Computed values

crystal	symmetry	functional	result
PmGdV₂O₈	I4̄m2, tetragonal	r2SCAN shifted to the HSE06 gap	n⊥c (λ = 589 nm) 2.02; refractive index nc at 589 nm 2.20
FrLiZnPo₂	I4̄m2, tetragonal	r2SCAN shifted to the HSE06 gap + spin-orbit coupling	n⊥c (λ = 589 nm) 3.12; refractive index nc at 589 nm 2.82
C6H12Cl2MnN4O2	P21/c	r2SCAN+rVV10 shifted to the HSE06 gap	index of refraction along b at a wavelength of 589 nm 1.61; principal refractive index at 589 nm (axis inclined 22° to c) 1.63; refractive index at 589 nm for light polarized at 27° to a 1.69
C10H12I4N2Pb	P21/c	r2SCAN shifted to the HSE06 gap + spin-orbit coupling	refractive index at 589 nm for light polarized at 24° to a 2.45; index of refraction along b at a wavelength of 589 nm 2.51; principal refractive index at 589 nm (axis inclined 24° to c) 2.51
PbBiS₂Br	P2₁/m, monoclinic	r2SCAN+rVV10 shifted to the HSE06 gap	refractive index at 589 nm for light polarized almost perpendicular to the bc plane 2.78; principal refractive index at 589 nm (axis inclined 3° to c) 3.12; index of refraction along b at a wavelength of 589 nm 3.44
Li6CuB4O10	P-1	r2SCAN shifted to the HSE06 gap	refractive index at 589 nm for light polarized at 21° to a 1.51; principal refractive index at 589 nm (26° from b) 1.61; principal refractive index at 589 nm (axis inclined 15° to c) 1.64
SrBiAlS₄	P2₁/m, monoclinic	r2SCAN+rVV10 shifted to the HSE06 gap	index of refraction along b at a wavelength of 589 nm 2.77; refractive index at 589 nm for light polarized at 35° to a 2.85; principal refractive index at 589 nm (axis inclined 18° to c) 2.89
MgFe(SeO₄)₂	I4̄m2, tetragonal	r2SCAN+U shifted to the HSE06 gap	n⊥c (λ = 589 nm) 1.83; refractive index nc at 589 nm 1.97
BaCuCrS₃	Cmcm, orthorhombic	r2SCAN shifted to the HSE06 gap	refractive index na at 589 nm 3.17; index of refraction along b at a wavelength of 589 nm 2.60; refractive index nc at 589 nm 2.99
C₄H₂O₄Pb	P2₁/c, monoclinic	r2SCAN+rVV10 shifted to the HSE06 gap	refractive index at 589 nm for light polarized at 9° to a 1.85; index of refraction along b at a wavelength of 589 nm 1.86; refractive index (589 nm, nearly ⊥ ab plane) 2.02
TaHPo₂	R3m, rhombohedral	r2SCAN shifted to the HSE06 gap + spin-orbit coupling	n⊥c (λ = 589 nm) 5.19; refractive index nc at 589 nm 3.79
Li₂FeO₂	C2/m, monoclinic	r2SCAN+U shifted to the HSE06 gap	index of refraction along b at a wavelength of 589 nm 1.89; principal refractive index at 589 nm (axis inclined 25° to c) 1.91; refractive index at 589 nm for light polarized at 29° to a 1.93
Al₄V₂O₉	P3̄c1, trigonal	r2SCAN+U shifted to the HSE06 gap	n⊥c (λ = 589 nm) 1.92; refractive index nc at 589 nm 1.88
CaFeInO₄	Cmcm, orthorhombic	r2SCAN+U shifted to the HSE06 gap	refractive index na at 589 nm 1.90; index of refraction along b at a wavelength of 589 nm 2.02; refractive index nc at 589 nm 2.05
GdS₂Br₂	P1̄, triclinic	r2SCAN+rVV10 shifted to the HSE06 gap	principal refractive index at 589 nm (30° from b) 2.05; refractive index at 589 nm for light polarized at 26° to a 2.21; principal refractive index at 589 nm (axis inclined 37° to c) 2.45
Ag₃HBr₄	P2₁, monoclinic	r2SCAN+rVV10 shifted to the HSE06 gap	refractive index at 589 nm for light polarized at 9° to a 2.11; index of refraction along b at a wavelength of 589 nm 2.21; refractive index (589 nm, nearly ⊥ ab plane) 2.24